First-principles data

At the optB86b-vdW on r2SCAN geometries level, Ag diffusing by the vacancy mechanism in rhodium aluminide in Pm$\bar{3}$m (substituting for Al, as a complex with a vacant Al site) (remark: the same calculation in r2SCAN missed its lab check) shows an activation energy of diffusion at a fixed vacancy concentration of 2.55 eV.

At the optB86b-vdW on r2SCAN geometries level, Bi diffusing by the vacancy mechanism in titanium disilicide in Cmcm (substituting for Si, with an Si vacancy partner, cell setting a < c < b) (remark: the same calculation in r2SCAN missed its lab check) shows an activation energy of diffusion at a fixed vacancy concentration of 0.18 eV.

At the optB86b-vdW on r2SCAN geometries level, Mn diffusing by the vacancy mechanism in ruthenium monosilicide in Pm$\bar{3}$m (substituting for Ru, as a complex with a vacant Ru site) (remark: the same calculation in r2SCAN missed its lab check; an upper bound; sensitive to the numerical settings) shows an activation energy of diffusion at a fixed vacancy concentration of 4.14 eV.